1. rocksalt yttrium nitride, uniaxially strained by -1.5% along [001]: optB88-vdW energy relative to the unstrained structure 3.387 meV/atom, uniaxial normal stress (compression negative) -4.929 GPa
2. Be4Si3CN8 [C2, #5], uniaxially strained by -3.6% along [001], zero transverse strain: DFT (PBEsol) (remark: without LO-TO splitting) highest Γ-point phonon frequency 1072 cm^-1
3. Ga2AlNAs2 [I-4m2]: r2SCAN meta-GGA calculated band gap 0.35 eV
4. W2HfSiC4 [P3m1, #156]: HSE12 density of states within about 0.2 eV of the Fermi energy 0.159 states/eV per atom
5. Mg2Pb3S3Se2 [R3m, #160]: r2SCANh+SOC calculated band gap 0.90 eV
6. Ti4C2SbAs [P-6m2, #187], in the Sc4C2SbAs lattice: r2SCAN meta-GGA average nearest-neighbor distance 2.444 Å, mean distance between the titanium site and the 3 closest atoms 2.259 Å
7. ilmenite-type MgGeO3 [R-3], -1% uniaxial strain along [0001]: mBEEF (remark: doubtful: the differences between the cells may be largely numerical noise or rounding) energy relative to the unstrained structure 0.807 meV/atom, uniaxial normal stress (compression negative) -1.649 GPa
8. AgAuZr2 [Cmmm, #65]: DFT (PBEsol) density of states within about 0.2 eV of the Fermi energy 0.975 states/eV per atom, average band velocity magnitude at EF 5.187 10⁵ m/s, Hill-averaged shear modulus GH 40.94 GPa, Young's modulus (Voigt–Reuss–Hill average) 111.2 GPa, free-carrier plasma energy averaged over all directions 6.743 eV, direction-averaged ρλ 6.506 10⁻¹⁶ Ω m²